cubic Y2O3, silicon-nitrogen pair (Si_Y–N_O), charge +4, C1 symmetry, local vibrational mode: the 3rd highest of 6 / HSE06 at r2SCAN's lattice (remark: its lab check passed, but had no case like this) / harmonic vibrational wavenumber 878 cm-1
SiO2 [P4_12_12, tetragonal], tetragonal α-cristobalite, [100] tension, other five stress components relaxed / DFT (r2SCAN) / d(Si–O) of the most stretched bond at tensile strain ε = 42.5% 2.228 Å
product-side complex of the gas-phase silylation V(N(CH3)2)4 + SiH4 = V(N(CH3)2)3(SiH3) + HN(CH3)2, total electron spin 1/2 / ωB97M-V//ωB97X-D3(BJ) (remark: not checked against measurements) / enthalpy relative to the separated reactants at 298 K 49.0 kJ mol⁻¹
TaP [I41md], free-standing 1.57 nm diameter [110] nanowire, 58 atoms per repeat, as Ta29P29 / DFT (r2SCAN) (remark: partly reconstructed from the ideal cut; magnetic here, unlike the bulk, perhaps spuriously) / average bond length change upon relaxation from the ideal cut -0.3 % / maximum wire width measured from nucleus to nucleus 15.0 Å
interstitial H in amorphous In-La oxide (In:La = 5:1), mean over sites / HSE06 (relaxed in HSE06) (remark: a learned potential made the glass; not checked against measurements; the RPA puts such levels lower in energy) / level depth EC − ε(+1/-1) with charge -1 limited to the hydride form -0.95 eV
hydroxylated anatase TiO2(001) slab with 4.7 terminally bound OH per nm² of surface, Ti atom (in C2H8NOTi; bonded to O and N, and to 2 O of the surface) of the adsorbed product of the step (O)2Ti(NMe2)2* + H2O → (O)2Ti(NMe2)(OH)* + HNMe2 (earlier: Ti(NMe2)4 binds at O-H and loses NMe2 as HNMe2, then the grafted group loses NMe2 as HNMe2 to another O-H), coverage 0.78 × 10¹⁴ cm⁻² / HSE06 ΔSCF on r2SCAN+rVV10 geometries (remark: its lab check passed, but had no case like this; the real surface's full reconstruction is left out; one NMe2 had taken a further hydrogen beforehand, which the equation doesn't show; the product may have lower forms; less sure, as electrons probably drifted into a level that the hole pulls down; less sure for a transition metal in a compound) / Ti 2p3/2 binding energy shift relative to the substrate peak -0.38 eV
Al2O3 on Si(001), O atom (bonded to 3 Al at 1.79 to 1.85 Å; 2.3 Å from the defect's centre; 2.7 Å into the amorphous Al2O3 from the interface) at an O vacancy (charge +2; 2.8 Å into the amorphous Al2O3 from the interface) in a stack / r2SCAN ΔSCF on HSE06 geometries (remark: atoms' shifts narrowly missed their lab check; one small model of the interface; includes a wider rearrangement of the stack) / O 1s core-level shift relative to the same atom in the defect-free structure 1.67 eV
Ni2Si [Pnma, orthorhombic], niobium diffusion via vacancies, Ni sublattice, paired with V_Ni, lattice parameters b < a < c / DFT (r2SCAN) / Bader charge of Nb in the lowest-energy configuration 1.14 e / magnetic moment of Nb in the lowest-energy state 0 μB / defect-induced volume change upon relaxation, lowest-energy state 5.0 Å3 / closest Nb-Si contact in the lowest-energy structure 2.53 Å / closest Nb-Ni contact in the lowest-energy structure 2.62 Å
amorphous 10:1:1 indium-gallium-zinc oxide, O vacancy holding one H (charge -1; with two electrons trapped on metals) / DFT (r2SCAN) (remark: not checked against measurements; a learned potential made the glass; with the core hole its sign may differ; most sites may ionize in a larger cell; some sites aren't minima in HSE06; some sites include a lasting rearrangement of the glass; most sites are probably less stable than at charge +1) / scatter (1σ) of the initial-state O 1s binding-energy shift among 23 sites, each averaged over the O within 4 Å of the defect, relative to the same atoms without it 0.10 eV
AlV2C [P6_3/mmc, hexagonal], MAX phase, (0001)[2-1-10] shear, other stresses relaxed / DFT (r2SCAN) / minimum acoustic wave modulus ρv_min² (12.2% shear strain) 52.2 GPa
HfZrO4 [Pc], Y on Hf's site next to a vacancy of O, polar orthorhombic phase, Hf and Zr in alternate (001) planes, charge 0, spin 1/2, on the O site with 2 Hf and 1 Zr at a mean 2.11 Å, about C1 symmetry, nucleus: Zr with 7 O at 2.04 to 2.28 Å, 3.54 Å from the atom with the most spin / hybrid DFT (HSE06) (remark: the isotropic part lacks core polarization) / b(⁹¹Zr) (axial hf coupling, A∥ = a + 2b) -0.61 MHz
a-GaZnO (Ga:Zn = 2:1), Ga atom (bonded to 4 O; 3.22 Å from the defect) at an O vacancy (charge 0; the missing O was bonded to 2 Ga and 1 Zn; nearest metals Ga at 1.7 Å, Zn at 1.7 Å, Ga at 2.4 Å, Ga at 3.2 Å and Ga at 3.5 Å) / DFT (r2SCAN) (remark: not checked against measurements; a learned potential made the glass; with the core hole its sign may differ) / initial-state contribution to the Ga 1s binding energy shift from the average over Ga atoms in the defect-free film -0.03 eV / initial-state Ga 1s core-level binding energy shift relative to the same atom in the defect-free structure 0.16 eV